Within DFT-PBEsol, tetragonal In₄IrPt₃Sr₂ in No. 115 (on the lattice of Sr2IrPt3Al4) (remark: doubtful) is found to have a density of states within about 0.2 eV of the Fermi level of 0.386 states/eV per atom.
h-Al₂Ti (at 3 GPa) was studied in DFT-HSE06, where its density of states within about 0.2 eV of the Fermi level equals 0.288 states/eV per atom.
Within TM, Ti3S3SeTe2 in Cm (on the lattice of Mo3S3SeTe2) is found to have a density of states within about 0.2 eV of the Fermi level of 0.509 states/eV per atom.
tetragonal Mn₇N₂Ni in No. 123 was studied in DFT-r2SCAN, where its density of states within about 0.2 eV of the Fermi level equals 0.597 states/eV per atom, its spin polarisation near the Fermi level equals 14.74 % and its largest spin moment on one atom equals 3.071 μB.